{"formula": "PtAgCu2", "sg": "R-3m", "xc": "EAM (force field)", "remark": "without LO-TO splitting", "highest optical phonon frequency at Γ [1/cm]": 224}
{"formula": "LiPdAl₂", "sg": "Fm-3m, No. 225", "xc": "WC", "remark": "without LO-TO splitting", "highest optical phonon frequency at Γ [1/cm]": 432}
{"formula": "CdZnTe₂", "sg": "P3m1, No. 156", "xc": "CHGNet 0.3.0+D3(BJ) (machine-learned potential)", "remark": "without LO-TO splitting", "highest optical phonon frequency at Γ [1/cm]": 155}
{"formula": "hexagonal close-packed Nb", "xc": "ADP (force field)", "remark": "doubtful: it relaxed to a cell whose proportions differ from the given one's by over 8%; without LO-TO splitting", "highest optical phonon frequency at Γ [1/cm]": 235}
{"formula": "Ti₄C₃N", "sg": "Pm-3m, No. 221", "xc": "PET-OMat-S (machine-learned potential)", "remark": "without LO-TO splitting", "highest optical phonon frequency at Γ [1/cm]": 594}
{"formula": "spinel Y2CdS4", "sg": "Fd-3m", "case": "+3% biaxial strain in the (001) plane, other dimensions held", "xc": "GGA-PBEsol", "remark": "without LO-TO splitting", "highest optical phonon frequency at Γ [1/cm]": 302}
{"formula": "4H-Ge", "case": "+1.5% (0001) biaxial strain", "xc": "GGA-PBE", "remark": "without LO-TO splitting", "highest optical phonon frequency at Γ [1/cm]": 280, "measured": "unstrained Ge (diamond, Fd-3m): highest zone-centre phonon 300.7 cm⁻¹ (single crystal, 298 K, Raman scattering)"}
{"formula": "GeS", "sg": "R3m, No. 160", "xc": "RPBE", "remark": "doubtful: it relaxed to a cell whose proportions differ from the given one's by over 8%; without LO-TO splitting", "highest optical phonon frequency at Γ [1/cm]": 252}